## ScPt2Zn2Ga2 (R-3m, no. 166)
TM results
electronic density of states near the Fermi level (within about 0.2 eV): 0.372 states/eV per atom